Calculated properties

When the initial uptake of (benzene)(1,3-cyclohexadiene)ruthenium after the inhibitor bis(dimethylamino)dimethylsilane (100 Pa; a full layer wherever it stays) on bare Ru(0001) versus methylated amorphous SiO2 (a model of SiOCH), with 2.8 Si-CH3 and 1.4 OH per nm² (precursor at 10 Pa) is calculated with transition-state theory on rev-vdW-DF2//r2SCAN+rVV10 (no better than guessing on published processes) (remark: this method missed its lab check on sticking probabilities; first steps on ideal surfaces, not a film's selectivity; one patch of a glass that a learned potential made; the slab may have a lower form; this approach missed its lab check on selectivity; uptake on Ru(0001) may be too high; uptake on SiOCH may be too low), the lg of the substrate-to-substrate uptake rate ratio, Ru(0001) divided by SiOCH, T = 150 °C is 18.1, the lg of the substrate-to-substrate uptake rate ratio, Ru(0001) divided by SiOCH, T = 250 °C is 14.8 and the lg of the substrate-to-substrate uptake rate ratio, Ru(0001) divided by SiOCH, T = 350 °C is 13.5.